Computed values

Formula & Symmetry & System & Theory & Result \\
\hline
ordered NiGe0.5Si0.5 & P2_1/m & - & r2SCAN & volume per atom 12.6 Å³/atom \\
ZrSnSi2Se6 & R3 & - & r²SCAN+rVV10 & volume per atom 26.1 Å³/atom \\
LiY2S3 & C2/m & (10-1) surface & r2SCAN & γ_surf 0.58 J/m² \\
ordered Mg0.25Cd0.75Te & P-43m & - & HSE06 & computed E_g^dir 1.99 eV \\